DFT results

Formula  Symmetry  System  Method  Result  lab value
Zn2Cd5Hg2Te3Se6  #1  temperature: 300, carriers: electrons, doping: 19  r²SCAN  AMSET electron mobility along the second-best axis at 300 K 670 cm² V⁻¹ s⁻¹; relative contribution of polar optical phonons to electron scattering in the pure crystal at 300 K 98 %; polar optical phonon scattering rate of electrons in the pure crystal at 300 K 31.3 per ps; AMSET carrier mobility at an n-type doping level of 10¹⁹ cm⁻³ and T = 300 K 702 cm² V⁻¹ s⁻¹; electrical conductivity at an electron concentration of 10¹⁹ cm⁻³ and 300 K (AMSET) 1125 S/cm; maximum n-type power factor along the best axis at 300 K (AMSET) 5.3 μW/(cm K²)  -
ordered Ba0.8Sr0.2O2  #87  -  evGW0 from r2SCAN  minimum direct band gap (evGW0) 5.27 eV  -
BeMgTe2  #122  -  G0W0 from r2SCAN (with r2SCAN's spin-orbit coupling added)  calculated minimum direct band gap (G0W0+SOC) 3.27 eV; lowest direct bandgap relative to the fundamental bandgap (one-shot GW with spin-orbit interaction) 0.00 eV  -
BiTe  #166  -  r²SCAN  mass density 7.77 g/cc; energy relative to competing phases 52 meV atom⁻¹; cohesive energy Ec 2.45 eV per atom; total DOS at the Fermi energy 0.34 per eV per atom  BiTe (tsumoite, P-3m1): density 8.16 g/cm³ (measured specific gravity)